Simulation summary

1. monoclinic CHfNZr (Cm): PBEsol near-Fermi-level density of states (DOS, window half-width ≈ 0.2 eV) 0.242 states/eV per atom